Computed values

With r2SCAN, against HSE06's band edges, we obtain for interstitial Cl in Cu2BeSnSe4 in I-4 a defect's donor level, below the conduction-band bottom of 0.60 eV, a defect's acceptor level, above the valence-band top of 0.77 eV and a defect's deepest level, from the nearer band edge of 0.60 eV.